DFT results

We ran r²SCAN+U on HgV2P4O14 [P-1] and found that its first-neighbor distance r(P–O) is 1.49 Å, its first-neighbor distance r(V–O) is 1.94 Å and its first-neighbor distance r(Hg–O) is 2.09 Å.

We ran r2SCAN on Dy2Sn2O7 (dysprosium stannate) [Fd-3m] and found that its first-neighbor distance r(Sn–O) is 2.05 Å and its first-neighbor distance r(Dy–O) is 2.25 Å.

We ran r2SCAN on LaOBr (lanthanum oxide bromide) [P4/nmm] and found that its first-neighbor distance r(La–O) is 2.39 Å and its first-neighbor distance r(La–Br) is 3.30 Å.

When GaInAg2Te4 [I-42m] is calculated with r²SCAN+rVV10, the first-neighbor distance r(Ga–Te) is 2.64 Å, the first-neighbor distance r(Ag–Te) is 2.75 Å and the first-neighbor distance r(In–Te) is 2.82 Å.

When Bi2MgTiO6 [R3] is calculated with r2SCAN, the first-neighbor distance r(Ti–O) is 1.88 Å, the first-neighbor distance r(Mg–O) is 2.03 Å and the first-neighbor distance r(Bi–O) is 2.23 Å.

We ran r2SCAN on La2SiO4CN2 [P2_1/c] and found that its first-neighbor distance r(C–N) is 1.23 Å, its first-neighbor distance r(Si–O) is 1.61 Å and its first-neighbor distance r(La–O) is 2.42 Å.

We ran r2SCAN on AgCaAsO4 [Cmcm] and found that its first-neighbor distance r(As–O) is 1.68 Å, its first-neighbor distance r(Ag–O) is 2.28 Å and its first-neighbor distance r(Ca–O) is 2.31 Å.

We ran r2SCAN on Ir2Ba4O9 [P-3m1] and found that its first-neighbor distance r(Ir–O) is 1.90 Å and its first-neighbor distance r(Ba–O) is 2.53 Å.

We ran r²SCAN+rVV10 on SnPdSe3 [C2/m] and found that its first-neighbor distance r(Pd–Se) is 2.47 Å and its first-neighbor distance r(Sn–Se) is 2.53 Å.

We ran r2SCAN on SnMg2S4 [Pnma] and found that its first-neighbor distance r(Sn–S) is 2.37 Å and its first-neighbor distance r(Mg–S) is 2.55 Å.

When Sn3Bi2Te6 [R-3m] is calculated with r²SCAN+rVV10, the first-neighbor distance r(Bi–Te) is 3.06 Å and the first-neighbor distance r(Sn–Te) is 3.14 Å.

We ran r2SCAN on Ba2LaCu2TaO8 [P4/mmm] and found that its first-neighbor distance r(Ta–O) is 1.96 Å, its first-neighbor distance r(Cu–O) is 1.99 Å, its first-neighbor distance r(La–O) is 2.53 Å and its first-neighbor distance r(Ba–O) is 2.83 Å.